Computed values

Hf₂ZrSnO₈ (P1, #1); DFT-PBEsol; maximum first-shell Zr–neighbour separation r_max 2.300 Å
ZrTiSe₄ (P2/m, #10), biaxial ε∥ = +1.5%, (100) plane; PBE+D3(BJ); maximum first-shell Zr–neighbour separation r_max 2.674 Å; (100) out-of-plane strain -0.743 %
Hf₂ZrNbO₈ (Pmm2, #25), under uniaxial strain of +1.2% in the [001] direction; DFT-PBEsol; maximum first-shell Zr–neighbour separation r_max 2.067 Å; mean transverse normal strain -0.134 %
ZrCl4 (P2/c), -2.4% biaxial strain in the (001) plane; PBE+D3(BJ); maximum first-shell Zr–neighbour separation r_max 2.669 Å; (001) out-of-plane strain 1.681 %
HfZrN (Cmmm), -2.4% biaxial strain in the (100) plane; DFT-PBE; maximum first-shell Zr–neighbour separation r_max 2.220 Å; (100) out-of-plane strain 1.441 %
ZrHfN2 (Pmmn), -0.75% uniaxial strain along [010]; DFT-PBE; maximum first-shell Zr–neighbour separation r_max 2.307 Å; mean transverse normal strain 0.141 %
Nb₃ZrO₈ (Cmmm, #65); DFT-r2SCAN; maximum first-shell Zr–neighbour separation r_max 2.205 Å
HfZr₂TiSe₈ (P2/m, #10), biaxial ε∥ = -1%, (100) plane; r2SCAN+D3(BJ); maximum first-shell Zr–neighbour separation r_max 2.687 Å; (100) out-of-plane strain 0.446 %
ZrPtSi2 (Pmn21), +3% biaxial strain in the (001) plane; DFT-PBEsol; maximum first-shell Zr–neighbour separation r_max 3.621 Å; (001) out-of-plane strain -2.463 %
Zr₂NiZnAl₂ (C2/m, #12), biaxial ε∥ = -1%, (001) plane; DFT-PBEsol; maximum first-shell Zr–neighbour separation r_max 3.405 Å; (001) out-of-plane strain 0.991 %
Pb₃Zr₂TiO₉ (Amm2, #38), biaxial ε∥ = -1%, (001) plane; DFT-PBE; maximum first-shell Zr–neighbour separation r_max 2.288 Å; (001) out-of-plane strain 0.916 %
Zr₂Ti₂NbN₅ (Immm, #71), biaxial ε∥ = +1.5%, (100) plane; DFT-r2SCAN; maximum first-shell Zr–neighbour separation r_max 2.304 Å; (100) out-of-plane strain -1.063 %
zirconium titanate (ZrTiO₄) (Pmmm, #47), under uniaxial strain of +1% in the [001] direction; DFT-r2SCAN; maximum first-shell Zr–neighbour separation r_max 2.115 Å; mean transverse normal strain -0.131 %
ZrTiGe2 (Amm2), -2% biaxial strain in the (001) plane; DFT (LDA); maximum first-shell Zr–neighbour separation r_max 3.274 Å; (001) out-of-plane strain 2.238 %
ZrTi₃N₄ (Cmmm, #65); DFT-r2SCAN; maximum first-shell Zr–neighbour separation r_max 2.238 Å
ZrNbSi₂ (Pmmm, #47), at p = 5 GPa; DFT-PBEsol; maximum first-shell Zr–neighbour separation r_max 2.969 Å; (V − V0)/V0 -3.280 %